Crystal, Case, Functional, Remark, Result
C14 YOs₂, r2SCAN structure, LAK + Boltzmann transport with a constant mean free path, the same calculation in r2SCAN missed its lab check, effective carrier density derived from the magnitude of the averaged Hall coefficient at 295 K 4.78 ×10²² cm⁻³; Hall mobility at 295 K divided by the mean free path in nm 1.23 cm² V⁻¹ s⁻¹
gas-phase DEA reaction C₂H₅F + e⁻ → CH₃CHF⁻ + H, parent molecule: fluoroethane, PBE0-D3(BJ)//ωB97X-D3(BJ), not checked against measurements, 0 K thermochemical limit for the reaction 4.14 eV
non-crystalline In–Ga–Zn oxide with [In]:[Ga]:[Zn] = 2:1:2, "In atom (bonded to 5 O; 2.50 Å from the defect) at interstitial H (charge +1; as a hydroxyl; nearest metals In at 2.5 Å, Ga at 2.7 Å, In at 2.7 Å, In at 2.9 Å and Ga at 2.9 Å)", LAK on r²SCAN geometries, "such values missed their lab check, which had only other elements; a learned potential made the glass", indium-115 quadrupolar coupling C_Q -301 MHz
"InGaZnO₄ (amorphous, quench rate = 270 K/ps)", "In atom (bonded to 5 O at 2.07 to 2.32 Å), defect-free, quenched sample 6", HSE06 on r²SCAN geometries, "such values missed their lab check, which had only other elements; a learned potential made the glass", indium-115 quadrupolar coupling C_Q -297 MHz